Within r²SCAN, a two-dimensional (2D) nanosheet of TaS2 is found to have a work function φ of 6.06 eV.